{"formula": "Ba3Ga5", "sg": "P63/mmc, no. 194", "case": "substitutional La on the Ba site (La_Ba) (18-fold site), substitution level 1/12", "xc": "r2SCAN meta-GGA", "lattice constant a [Å]": 5.953, "lattice constant c [Å]": 14.28, "mean distance from the doped site to its 18 nearest neighbours [Å]": 3.900, "change in volume per atom [%]": -0.518}
{"formula": "HfLaN3Nb", "sg": "P21/m, no. 11", "case": "neutral Hf-on-Nb antisite (Hf_Nb), 24-atom supercell, referenced to the pure elements", "xc": "DFT (PBEsol)", "defect formation energy [eV]": -0.61}
{"formula": "AsFe3 (111) surface", "sg": "Pm-3m, no. 221", "case": "6.2 Å thick film", "xc": "r²SCAN+rVV10", "net moment [μB/atom]": 2.16}
{"formula": "GaSF", "sg": "Pnnm", "case": "sheet, 4 layers", "xc": "PBEsol+D3", "calculated smallest direct gap [eV]": 3.312}